Computed values

compound; symmetry; case; functional; remark; surface energy [J/m2]
CuSi2P3(11-1) slab; Cc; -; r²SCAN+rVV10; may be polar; 1.19
Y12Pd6Al(310) slab; Im-3; -; DFT-r2SCAN; -; 1.22
SmZnPO; R-3m; (0001) surface; DFT-r2SCAN; -; 0.52
ScTi9N10(103) slab; P-1; -; DFT-r2SCAN; -; 1.48
TbCd3(0001) slab; P6_3/mmc; -; DFT-r2SCAN; -; 0.88
Ca2Pd2Bi(010) slab; Fdd2; -; DFT-r2SCAN; -; 0.70
Zr2Sb(116) slab; I4/mmm; -; DFT-r2SCAN; -; 1.47
VFe4Co(210) slab; P4/mmm; -; DFT-r2SCAN; -; 2.80
CaHf(AsO4)2(112) slab; C2/m; -; r²SCAN+rVV10; -; 0.77
wurtzite-derived zinc silicon nitride(010) slab; -; -; DFT-r2SCAN; -; 2.24
Cu6ZnFe2Sn3S12(106) slab; I-4; -; DFT-r2SCAN; may be polar; 0.51
Ag2SbSe3(13-1) slab; C2/m; -; r²SCAN+rVV10; perhaps lowered by a distortion; 0.20
Ba3Sn2N2(100) slab; P2_1/m; -; DFT-r2SCAN; -; 0.53
ZnBeGe2N4; Pc; (210) surface; DFT-r2SCAN; -; 1.92
Ni7PtSi8(20-1) slab; P-1; spin polarisation off; DFT-r2SCAN; -; 1.86
V3Co; Pm-3n; (100) surface, no spin; DFT-r2SCAN; -; 3.20
Hf2Ti3C4(101) slab; C2/m; -; DFT-r2SCAN; -; 2.11
Cd4OF6(100) slab; P4_2/nmc; -; DFT-r2SCAN; -; 0.71
BaAg2SiS4(011) slab; I222; -; r²SCAN+rVV10; -; 0.63
Tl2HfSeS2(20-1) slab; P2_1/m; -; r²SCAN+rVV10; -; 0.30
Hf4Os3Ir; Im-3m; (211) surface; DFT-r2SCAN; -; 2.61
MgSbF5(011) slab; P2_1/c; -; DFT-r2SCAN; -; 0.42
Be4Te3Se; P-4m2; (201) surface; r²SCAN+rVV10; may be polar; 0.71
tetragonal strontium bismuth tantalum oxide(103) slab; -; -; r²SCAN+rVV10; -; 1.33